Computed values

BEEF-vdW on rescaled rev-vdW-DF2 geometries gives Al in place of one Ni atom 4.0 Å below the Ni/Si-terminated NiSi(111) surface (axes b < a < c) (remark: the same calculation in rev-vdW-DF2 missed its lab check on pure metals) a formation energy of substitutional Al on the Ni site, referenced to solid Al and ferromagnetic solid Ni of 1.78 eV.
RPBE on r2SCAN geometries gives Mg at an Ta site in a-TaC (average over sites) (remark: not checked against measurements; a learned potential made the glass) an energy of substitution with Mg and Ta chemical potentials taken from the bulk elements of 1.46 eV.
BEEF-vdW on rescaled rev-vdW-DF2 geometries gives the Mo_Ru defect 4.2 Å beneath the CsCl-type RuSi(110) surface with mixed Ru/Si termination (remark: the same calculation in rev-vdW-DF2 missed its lab check on pure metals) a reaction energy ΔE for host + Mo(s) → Mo-substituted host + Ru(s) of 1.09 eV.
rev-vdW-DF2 predicts that Ga_Rh in RhSi(011) (structure type MnP, Si termination, depth 0.5 Å) (lattice parameters b < a < c, Ga moves off the lattice site on relaxation) (remark: this method missed its lab check on pure metals) has an E_subst for Ga replacing Rh, with μ(Ga) = E(GaH3, gas) − (3/2)E(H2, gas) and μ(Rh) = E(solid Rh) per atom of -0.21 eV.
RPBE on rescaled rev-vdW-DF2 geometries predicts that Mg in place of one Pt atom 1.0 Å below the Si-terminated PtSi(011) surface (axes b < a < c, Mg relaxes off the site) (remark: the same calculation in rev-vdW-DF2 missed its lab check on pure metals) has a reaction energy ΔE for host + Mg(s) → Mg-substituted host + Pt(s) of 0.93 eV and a segregation energy ΔE_seg referenced to a like site 4.0 Å beneath the surface (negative values favour this site) of -0.71 eV.
r2SCAN+rVV10 on rescaled rev-vdW-DF2 geometries gives the Sn_Al defect in the topmost plane of the Al-terminated (100) surface of RuAl (remark: the same calculation in rev-vdW-DF2 missed its lab check on pure metals) a formation energy of substitutional Sn on the Al site (relative to bulk solid α-Sn and Al) of 0.60 eV and a segregation energy ΔE_seg referenced to a like site 5.8 Å beneath the surface (negative values favour this site) of -0.74 eV.
rev-vdW-DF2 gives one F atom filling a single Al vacancy 4.1 Å beneath the Al/Co-terminated (110) facet of CoAl (structural relaxation displaces fluorine from the site) (remark: this method missed its lab check on pure metals) a substitution energy of F for Al (F referenced to gas-phase HF minus ½ H2, Al to solid Al) of 5.28 eV.
RPBE on r2SCAN geometries gives Al at an Ta site in a-Ni50Ta50 (average over sites) (remark: not checked against measurements; a learned potential made the glass; only 2 sites gave a value) an energy of substitution with Al and Ta chemical potentials taken from the bulk elements of -0.78 eV.
RPBE on rescaled rev-vdW-DF2 geometries gives C substituting for one Mo atom in the outermost plane of stepped Mo(321) (structural relaxation displaces carbon from the site) (remark: the same calculation in rev-vdW-DF2 missed its lab check on pure metals) a C-on-Mo formation energy E_form (chemical potentials: gas-phase CH4 − 2 H2 for C, elemental solid for Mo) of 1.22 eV and a segregation energy ΔE_seg referenced to a like site 4.0 Å beneath the surface (negative values favour this site) of -2.78 eV.
BEEF-vdW on rescaled rev-vdW-DF2 geometries predicts that one As-for-Si substitution 1.5 Å deep in CoSi2(111) with Si termination (remark: the same calculation in rev-vdW-DF2 missed its lab check on pure metals; the thin clean slab is slightly more stable with its upper planes slid) has an E_subst for As replacing Si, with μ(As) = E(AsH3, gas) − (3/2)E(H2, gas) and μ(Si) = E(solid Si) per atom of 0.07 eV and a segregation energy ΔE_seg referenced to a like site 6.1 Å beneath the surface (negative values favour this site) of -0.04 eV.
rev-vdW-DF2 predicts that Si in place of one Ti atom 4.2 Å below the Al-terminated γ-TiAl(110) surface (indices of the four-atom cell) (remark: this method missed its lab check on pure metals) has a reaction energy ΔE for host + Si(s) → Si-substituted host + Ti(s) of 0.01 eV.
RPBE on rescaled rev-vdW-DF2 geometries gives B in place of one Ru atom 3.9 Å below the stepped Ru(10-15) surface (remark: the same calculation in rev-vdW-DF2 missed its lab check on pure metals) an E_subst for B replacing Ru, with μ(B) = E(BH3, gas) − (3/2)E(H2, gas) and μ(Ru) = E(solid Ru) per atom of 1.06 eV.
r2SCAN+rVV10 on rescaled rev-vdW-DF2 geometries predicts that O in place of one Si atom 4.1 Å below the Si-terminated NbSi2(10-12) surface (O relaxes off the site) (remark: the same calculation in rev-vdW-DF2 missed its lab check on pure metals) has an O-for-Si substitutional energy with μ(O) = E(H2O, gas) − E(H2, gas) and μ(Si) = E(solid Si) per atom of 2.66 eV.
RPBE on rescaled rev-vdW-DF2 geometries gives one Cu atom filling a single Al vacancy 4.3 Å beneath the Al/Rh-terminated (110) facet of RhAl (remark: the same calculation in rev-vdW-DF2 missed its lab check on pure metals) a reaction energy ΔE for host + Cu(s) → Cu-substituted host + Al(s) of 1.77 eV.
BEEF-vdW on rescaled rev-vdW-DF2 geometries gives Zr in place of one Cu atom 1.0 Å below the Al-terminated θ-CuAl2(001) surface (Zr relaxes off the site) (remark: the same calculation in rev-vdW-DF2 missed its lab check on pure metals; a whole plane shifted sideways, so it may depend on the slab's size) a reaction energy ΔE for host + Zr(s) → Zr-substituted host + Cu(s) of 0.33 eV.
r2SCAN+rVV10 on rescaled rev-vdW-DF2 geometries predicts that Ti in place of one Si atom 2.7 Å below the Si-terminated hexagonal MoSi2(10-11) surface (remark: the same calculation in rev-vdW-DF2 missed its lab check on pure metals) has a reaction energy ΔE for host + Ti(s) → Ti-substituted host + Si(s) of 0.16 eV and a segregation energy ΔE_seg referenced to a like site 4.5 Å beneath the surface (negative values favour this site) of -0.35 eV.